Calculated properties

crystal	space group	case	method	remark	net spin moment of the cell [μB]	largest spin moment on one atom [μB]
InGa4Al3Se8	P3m1	Ge substituting for Al (site 1 of 3), 1 in 12	rVV10	doubtful: the moment doesn't fit the electron count, so bands are partly filled on this k-mesh	0.556	0.095
hexagonal WMo$_{3}$Se$_{8}$	P-6m2	P$_{\mathrm{Se}}$ (site 3 of 4), 12.5% P doping	DFT (LDA)	doubtful	0.201	0.091
orthorhombic FeSb$_{4}$	C222$_{1}$	neutral N$_{\mathrm{i}}$, periodic cell with 30 atoms	r2SCAN+rVV10	-	1	1.444
monoclinic NiBiF$_{5}$	C2/c	Cl$_{\mathrm{F}}$ (site 1 of 3), substitution level 1/20	DFT (PBEsol)	not the ground state	8	1.670